Calculated properties

| compound | space group | functional | magnetic moment per atom [μB/atom] |
|---|---|---|---|
| Ce3AlC | Pm-3m | r2SCAN meta-GGA | 0.5 |
| CrSc<sub>2</sub>MnO<sub>6</sub> | P2<sub>1</sub>/c | r2SCAN+U | 0.0 |